DFT results

TaO3CN [P21, No. 4] was studied in r2SCAN+rVV10, where its static dielectric constant equals 15.1.